First-principles data

1. cesium sodium yttrium chloride in Fm-3m, No. 225: PBEsol B0 21 GPa
2. Cu-Ni-Ag compound Cu2NiAg in F-43m, No. 216, pressurized to 10 GPa: PBEsol cell volume per atom 12 Å³/atom